Rb₂BeF₄ (rubidium tetrafluoroberyllate) (Pnma), (100) slab, outermost layer Rb, subsurface F by r²SCAN => energy of occupied surface states above the valence band maximum 0.40 eV, isotropic part of the surface stress tensor (positive for tension) 0.2 N/m
CaZn(CO3)2 (R-3), (01-12) surface, ending in half a plane of O over C, O, half a plane of O and CaZn by r²SCAN => energy of occupied surface states above the valence band maximum 0.26 eV, isotropic part of the surface stress tensor (positive for tension) 0.5 N/m
α-cristobalite SiO2 (P41212), (100) surface, ending in O over Si by r²SCAN => energy of occupied surface states above the valence band maximum 2.37 eV, empty surface state depth below EC 0.75 eV, isotropic part of the surface stress tensor (positive for tension) 0.0 N/m
CuMg2V2O8 (P21/c), (001) surface, ending in O (out of VO) over O, V (out of VO) and Mg by r²SCAN => energy of occupied surface states above the valence band maximum 0.34 eV, empty surface state depth below EC 0.24 eV, isotropic part of the surface stress tensor (positive for tension) -0.1 N/m
K₄Ru₂OCl₁₀ (potassium μ-oxo-bis(pentachlororuthenate(IV))) (I4/mmm), (101) slab, outermost layer half a layer of K, subsurface 2 Cl by r2SCAN+rVV10 => energy of occupied surface states above the valence band maximum 0.10 eV, empty surface state depth below EC 0.15 eV, isotropic part of the surface stress tensor (positive for tension) 0.0 N/m
RbCd(CO₃)F (0001) (P6̄m2), outermost layer half a layer of RbF, subsurface CdCO₃ by r²SCAN => energy of occupied surface states above the valence band maximum 0.27 eV, isotropic part of the surface stress tensor (positive for tension) 0.3 N/m
cubic barium fluoride (110) (Fm3̄m), outermost layer half a layer of BaF₂, subsurface BaF₂ by r²SCAN => energy of occupied surface states above the valence band maximum 0.24 eV, isotropic part of the surface stress tensor (positive for tension) 0.3 N/m
cubic iron trifluoride (110) (Pm3̄m), outermost layer half a layer of FeF, subsurface 2 F by r2SCAN+U => energy of occupied surface states above the valence band maximum 0.53 eV, empty surface state depth below EC 0.16 eV, isotropic part of the surface stress tensor (positive for tension) 1.5 N/m